DFT results

PBEsol gives the potassium rhodium oxide KRhO₂ [P6₃/mmc, hexagonal] a long-wavelength refractive index (mean over directions) of 2.602.
PBEsol gives BaSiS3 [C2/m] a long-wavelength refractive index (mean over directions) of 2.305.
PBEsol gives C₃Lu₂N₆ [C2/m, monoclinic] a long-wavelength refractive index (mean over directions) of 2.190.
PBEsol predicts that Al₄AsP₃ [P4̄m2, tetragonal] has a long-wavelength refractive index (mean over directions) of 2.935.